| Compound | Space group | Case | Functional | Result |
|---|---|---|---|---|
| TlNaSb2Se4 | C2/m | -1% uniaxial strain parallel to [001] | DFT (PBEsol) | largest Na–ligand distance in the first coordination shell 3.045 Å; strain averaged over the two transverse directions 0.343 % |
| NaN3 | C2/m | at 1.5 GPa | DFT (PBEsol) | largest Na–ligand distance in the first coordination shell 2.472 Å; volume strain ε_V -7.933 % |